Task: estimate the r2SCAN result for As_N in alpha-Si3N4 (Wyckoff position 6c, coordinated by 3 Si at an average distance of 1.73 Å).
Answer: minimum As–N interatomic distance in charge state +4 2.14 Å, off-centre displacement of the As atom at charge +4 1.96 Å, minimum As–N interatomic distance in charge state +2 2.16 Å, off-centre displacement of the As atom at charge +2 1.02 Å, minimum As–Si interatomic distance in charge state +1 2.16 Å and off-centre displacement of the As atom at charge +1 0.65 Å

Task: estimate the r2SCAN result for As_Al in Al7BN8 (space group Cm) (ordered-alloy cell, site 4b, N coordination number 4, mean interatomic distance to these N atoms 1.90 Å).
Answer: minimum As–N interatomic distance in charge state +2 1.74 Å, off-centre displacement of the As atom at charge +2 0.11 Å, minimum As–N interatomic distance in charge state 0 1.92 Å, off-centre displacement of the As atom at charge 0 0.30 Å, minimum As–N interatomic distance in charge state -2 2.04 Å and off-centre displacement of the As atom at charge -2 0.52 Å